Calculated properties

compound & space group & case & theory & remark & result & experiment \\
\hline
ferrite (iron) & - & - & DFT-PBE & - & density of states within about 0.2 eV of the Fermi energy 0.957 states/eV per atom; mean Fermi speed 3.896 10⁵ m/s; spin polarization near the Fermi level 46.26 %; largest atomic spin magnetic moment 2.255 Bohr magnetons & ordered moment 2.2 μB (for Fe, polarized neutron diffraction) \\
W$_5$Mo$_2$ intermetallic & C2/m & - & vdW-DF-C09 & - & density of states within about 0.2 eV of the Fermi energy 0.505 states/eV per atom & - \\
Hf$_2$Au intermetallic & I4/mmm & - & DFT-r2SCAN & - & density of states within about 0.2 eV of the Fermi energy 0.309 states/eV per atom; mean Fermi speed 5.480 10⁵ m/s & - \\
AgAl$_4$ intermetallic & R$\bar{3}$m & (10$\bar{1}$1) facet, 5.0 Å film & vdW-DF2 & doubtful & density of states within about 0.2 eV of the Fermi energy 0.469 states/eV per atom & - \\
LaCu2Si2 & I4/mmm & - & DFT-PBE & - & density of states within about 0.2 eV of the Fermi energy 0.283 states/eV per atom & - \\
yttrium tantalum silicide (YTaSi$_2$) & Pmc2$_1$ & (010) facet, 5.3 Å film & RPBE & - & density of states within about 0.2 eV of the Fermi energy 0.873 states/eV per atom & - \\
rock-salt HfN & Fm-3m & (001) surface, 4.5 Å film & rev-vdW-DF2 & - & density of states within about 0.2 eV of the Fermi energy 0.490 states/eV per atom & - \\
iron palladium silicide (FePdSi$_4$) & R$\bar{3}$m & - & DFT-PBEsol & - & density of states within about 0.2 eV of the Fermi energy 0.404 states/eV per atom & - \\
LiAg$_2$ intermetallic & - & (001) slab, about 14 Å thick ({0001} on the underlying hexagonal axes), with Cu for the outermost Ag & PBE+D3(BJ) & - & density of states within about 0.2 eV of the Fermi energy 0.297 states/eV per atom & - \\
germanium telluride (GeTe) & P6$_3$/mmc & (10$\bar{1}$0) facet, 18.4 Å film & DFT-r2SCAN & doubtful & density of states within about 0.2 eV of the Fermi energy 0.170 states/eV per atom & - \\
TiAu$_2$ intermetallic & I4/mmm & (001) facet, 4.2 Å film & DFT-PBEsol & - & density of states within about 0.2 eV of the Fermi energy 1.313 states/eV per atom; spin polarization near the Fermi level 7.30 %; largest atomic spin magnetic moment 0.299 Bohr magnetons & - \\
gallium antimonide (GaSb) & I$\bar{4}$m2 & - & DFT-PBE & - & density of states within about 0.2 eV of the Fermi energy 0.399 states/eV per atom; mean Fermi speed 11.96 10⁵ m/s & - \\
AuCu$_2$Sn intermetallic & Ama2 & (100) facet, 6.5 Å film & PBE+rVV10L & - & density of states within about 0.2 eV of the Fermi energy 0.397 states/eV per atom & - \\
fluorite-type nickel disilicide & - & - & DFT (LDA) & - & density of states within about 0.2 eV of the Fermi energy 0.297 states/eV per atom; mean Fermi speed 6.777 10⁵ m/s & - \\
Hf$_2$VCN$_2$ & Imm2 & (010) facet, 6.6 Å film & DFT-PBEsol & - & density of states within about 0.2 eV of the Fermi energy 0.310 states/eV per atom; spin polarization near the Fermi level 11.16 % & - \\
TiNb3C2N2 & P-6m2 & (11-20) surface, 7.6 Å film & DFT-r2SCAN & - & density of states within about 0.2 eV of the Fermi energy 0.576 states/eV per atom & - \\
HfSi & - & (001) film, about 8 Å thick, with Pd for the outermost Hf & DFT-PBE & - & density of states within about 0.2 eV of the Fermi energy 0.645 states/eV per atom & - \\
NbWSi4 & C2/m & (100) surface, 8.0 Å film & DFT-PBE & - & density of states within about 0.2 eV of the Fermi energy 0.582 states/eV per atom & - \\
PtNi$_2$ intermetallic & I4/mmm & - & DFT-PBEsol & - & density of states within about 0.2 eV of the Fermi energy 1.587 states/eV per atom; mean Fermi speed 2.878 10⁵ m/s; spin polarization near the Fermi level -65.47 %; largest atomic spin magnetic moment 0.667 Bohr magnetons & - \\
L11 PtCo & - & (11$\bar{2}$0) facet, 5.4 Å film & DFT-PBE & - & density of states within about 0.2 eV of the Fermi energy 1.313 states/eV per atom; spin polarization near the Fermi level -73.96 %; largest atomic spin magnetic moment 2.027 Bohr magnetons & - \\
zirconium monosulfide (ZrS) & - & (110) slab, about 8 Å thick & PW91 & - & density of states within about 0.2 eV of the Fermi energy 0.562 states/eV per atom & - \\
L12 ScPt$_3$ & Pm$\bar{3}$m & - & DFT-r2SCAN & - & density of states within about 0.2 eV of the Fermi energy 0.681 states/eV per atom; mean Fermi speed 4.006 10⁵ m/s & - \\
lutetium nickel borocarbide (LuNi$_2$B$_2$C) & I4/mmm & - & DFT-r2SCAN & - & density of states within about 0.2 eV of the Fermi energy 0.474 states/eV per atom & - \\
yttrium arsenide (YAs) & - & (001) slab, about 12 Å thick & DFT-PBE & - & density of states within about 0.2 eV of the Fermi energy 0.090 states/eV per atom & - \\
molybdenum tetraphosphide (MoP$_4$) & C2/c & (001) facet, 10.8 Å film & DFT-PBE & - & density of states within about 0.2 eV of the Fermi energy 0.300 states/eV per atom & - \\
Fe2NiO3 & - & (001) film, about 13 Å thick, with Cr for the outermost Fe & DFT-PBEsol & - & density of states within about 0.2 eV of the Fermi energy 0.825 states/eV per atom; spin polarization near the Fermi level -6.92 %; largest atomic spin magnetic moment 3.570 Bohr magnetons & - \\
titanium tin selenide (TiSnSe$_4$) & C2/m & two-dimensional structure, 1 layer & DFT-PBEsol & - & density of states within about 0.2 eV of the Fermi energy 0.210 states/eV per atom & - \\
InScNBi & P3m1 & (11$\bar{2}$0) facet, 3.6 Å film & PW91 & doubtful: the cells may differ in a second way, such as a distortion that only some of them made, so their differences needn't come from the stated change & density of states within about 0.2 eV of the Fermi energy 0.549 states/eV per atom & - \\
MgAg$_3$ intermetallic & I4/mmm & (100) facet, 8.1 Å film & DFT-PBEsol & - & density of states within about 0.2 eV of the Fermi energy 0.321 states/eV per atom & - \\
ThCu2 & P6/mmm & (10-11) surface, 10.1 Å film & DFT-PBEsol & - & density of states within about 0.2 eV of the Fermi energy 0.831 states/eV per atom & - \\
strontium copper zinc germanide (SrCuZnGe$_2$) & I$\bar{4}$m2 & (100) facet, 4.2 Å film & DFT (LDA) & doubtful & density of states within about 0.2 eV of the Fermi energy 0.382 states/eV per atom & - \\
NiFe intermetallic & C2/m & (100) facet, 8.2 Å film & DFT-PBE & - & density of states within about 0.2 eV of the Fermi energy 1.087 states/eV per atom; spin polarization near the Fermi level -70.86 %; largest atomic spin magnetic moment 2.817 Bohr magnetons & - \\